Simulation summary

Crystal & Space group & System & Theory & Result \\
\hline
CsAlO2 & Fd-3m & (111) surface & r2SCAN & adsorption energy of whole H2 in r2SCAN -0.16 eV \\
SrTeO$_{4}$ & No. 60 & - & HSE06 & computed band gap 4.41 eV \\
Hf$_{5}$NiSb$_{3}$ & No. 193 & - & r2SCAN+rVV10 & net magnetic moment 0.00 μB per atom \\
LiNiAsO4 & Imma & - & HSE06 & computed band gap 4.68 eV \\